DFT results

[PET-MAD-S 1.6 (machine-learned potential)] cubic bismuth antimonide [F-43m]: energy difference ΔE with respect to the R3m phase = 370.4 meV atom⁻¹
[non-SCC DFTB (tight binding)] moissanite-6H (silicon carbide), starting from P63mc structure 2: energy difference ΔE with respect to the R3m phase = -1.79 meV atom⁻¹